First-principles data

VB3 in No. 12 / MACE-MPA-0 (machine-learned potential) / bulk modulus 299 GPa
Sc10Ga3Sb3 in No. 189, neutral Sc_{Sb}, 32 atoms per supercell / r²SCAN / density of states within about 0.4 eV of the Fermi level 0.812 states/eV per atom
NbRh in No. 123, Na_{Nb}, sublattice concentration 1/16 / GGA-PBEsol (remark: doubtful) / substitution energy 2.51 eV
Ta2Mo3 in No. 166, (0001) surface, film thickness 4.6 Å / PET-OMat-S (machine-learned potential) / surface energy 3.10 J/m²
Zr2Ti3N5 in No. 71, (010) surface, film thickness 6.6 Å / r²SCAN / mean distance to the nearest neighbour 2.120 Å / distance between the film's outermost nuclei 4.588 Å / shortest distance between two atoms 2.024 Å
Mn2ZnO6 in No. 162, (10-11) surface, film thickness 11.9 Å / vdW-DF-cx / density of states within about 0.2 eV of the Fermi level 0.345 states/eV per atom / spin polarisation near the Fermi level 99.50 % / largest spin moment on one atom 2.242 μB
Pd2NiAu in No. 166 / MACE-MPA-0 (machine-learned potential) / elastic constant C44 39.89 GPa / Poisson's ratio (Hill average) 0.365 / longitudinal speed of sound in a polycrystal 4.099 km/s / transverse speed of sound in a polycrystal 1.889 km/s / elastic Debye temperature 256.0 K
TaNb3O10 in No. 1, neutral Vac_{O} (site 9 of 10), 28-atom supercell, elemental reference states / HSE / defect formation energy 5.64 eV
RhAgTe4 in No. 10, (100) surface, film thickness 5.1 Å / r²SCAN / surface energy 0.36 J/m²
LaPdSb2 in No. 129, (100) surface, film thickness 4.5 Å / GGA-PBEsol / surface energy 0.86 J/m²
Nb2Pt3S6Se4 in P3m1 / r2SCAN+rVV10 / lattice constant a 3.539 Å / lattice constant c 28.22 Å
Zr4InC2Se in No. 187, neutral Vac_{C}, 32 atoms per supercell / r²SCAN / mean outward shift of the defect site's first shell of neighbours 0.084 Å / largest shift of a host atom 0.095 Å
La2IrRh3Ga4 in No. 115 / r2SCAN+SOC / density of states within about 0.4 eV of the Fermi level 0.476 states/eV per atom
PbB4O7 in No. 31, Ga_{Pb}, sublattice concentration 1/4 / N12 (remark: doubtful) / net spin moment of the cell 0.333 μB / largest spin moment on one atom 0.149 μB
TaWMo2Se8 in No. 44, Al_{Mo}, sublattice concentration 1/4 / rVV10 / substitution energy 2.49 eV
Mg2Pt3Al in No. 65, Li_{Mg} (site 3 of 3), sublattice concentration 1/12 / HSE / density of states within about 0.4 eV of the Fermi level 0.169 states/eV per atom
MnAu6Cd2 in No. 12 / r²SCAN (remark: not the ground state) / density of states within about 0.4 eV of the Fermi level 0.265 states/eV per atom / spin polarisation near the Fermi level -2.28 % / largest spin moment on one atom 4.205 μB
Ta3Pd7Au2 in No. 139, neutral Vac_{Ta} (next to 12 Pd), 24-atom supercell, elemental reference states / r2SCAN+rVV10+SOC (remark: doubtful: it includes the strain energy of another functional's geometry) / defect formation energy 3.52 eV
Ta4Ni5Sn5 in No. 82, neutral Vac_{Sn} (9-fold site), 28-atom supercell, elemental reference states / r²SCAN / defect formation energy 4.80 eV
Rh2AgGa2 in No. 127, (100) surface, film thickness 3.5 Å / r²SCAN / mean distance to the nearest neighbour 2.502 Å / distance between the film's outermost nuclei 2.779 Å / shortest distance between two atoms 2.461 Å
YFe2GeP in No. 107, (100) surface, film thickness 3.9 Å / LDA / surface energy 2.24 J/m²
YCd2BiO6 in No. 146, neutral Vac_{Bi}, 40-atom supercell, elemental reference states / HSE (remark: doubtful: it includes the strain energy of another functional's geometry) / defect formation energy 11.37 eV
Be2SnSiP4 in No. 82, (100) surface, film thickness 10.5 Å / HISS / electron affinity 5.06 eV
Hf2Zr2N3 in C2/m / PET-MAD-S 1.6 (machine-learned potential) / bulk modulus 192 GPa
LaNiO3 in No. 167, Te_{Ni}, Te doping level: 25% / r²SCAN / lattice constant a 5.648 Å / lattice constant c 13.56 Å / mean distance from the doped site to its 6 nearest neighbours 1.925 Å / change in volume per atom 10.88 %
Pt12PdIn3 in P4/mmm, Cd substituting for In (site 1 of 2), 1 in 6 / r²SCAN / density of states within about 0.4 eV of the Fermi level 0.812 states/eV per atom
Sc5O2 in P-1, V substituting for Sc (site 3 of 3), 1 in 20 / BLYP (remark: doubtful: it includes the strain energy of another functional's geometry) / substitution energy 1.25 eV
Fe2Ni7 in No. 162, (0001) surface, film thickness 12.0 Å / HSE (remark: doubtful: the cells may be in different spin or electronic states, so their differences needn't come from the stated change) / density of states within about 0.2 eV of the Fermi level 0.312 states/eV per atom / spin polarisation near the Fermi level -27.64 %
ScPt2Zn3 in No. 191, neutral Vac_{Sc}, 36 atoms per supercell / GGA-PBEsol / density of states within about 0.4 eV of the Fermi level 0.477 states/eV per atom
zinc blende ZnPo, (110) surface, film thickness 6.7 Å / r²SCAN / calculated smallest direct gap 1.416 eV
Ta6Nb in No. 148 / HSE / density of states within about 0.4 eV of the Fermi level 1.115 states/eV per atom
Fr2TlRhF6 in No. 225, Zn_{Tl}, sublattice concentration 1/4 / r²SCAN (remark: doubtful: the moment doesn't fit the electron count, so bands are partly filled on this k-mesh) / net spin moment of the cell 0.750 μB / largest spin moment on one atom 0.335 μB